DFT results

Calculations on the (001) surface of YIn2 [I41/amd] with r2SCAN yield an adsorption energy of whole N2 in r2SCAN of -0.48 eV.

Calculations on BiSnTi₆ [Amm2] with r2SCAN (remark: the magnetic order is undecided) yield a net moment of 0.00 μB/atom.

With HSE06, we obtain for Sr₂NiMoO₆ (strontium nickel molybdate) [C2/m] a theoretical least direct gap of 3.61 eV, a density of 5.84 g/cm³ and an energy above competing phases of -6 meV/atom.

Calculations on Y₃C₂ [P3̄m1] with r2SCAN yield a net moment of 0.00 μB/atom.

With r2SCAN, we obtain for Pr3GaO6 [Cmc21] a volume of 15.3 Å³/atom.

Calculations on interstitial Cd in Gd2Mo3O12 [P-421m] with r2SCAN yield a binding energy of one added Cd atom of -1.00 eV, a volume that one added Cd atom takes up of -3.7 Å³ and a change of the cell's net moment with one Cd atom added of 0.00 μB.

With r2SCAN, we obtain for C at an interstitial site (Cᵢ) in Hf₆ScN₈ [Fm3̄m] a binding energy of one added C atom of -4.25 eV, a volume that one added C atom takes up of 11.8 Å³ and a change of the cell's net moment with one C atom added of 0.00 μB.

With DD-r²SCANH with spin-orbit coupling, we obtain for Ag2BeSnTe4 [I-4] an excess of the least direct gap over the band gap by DD-r2SCANH of 0.10 eV.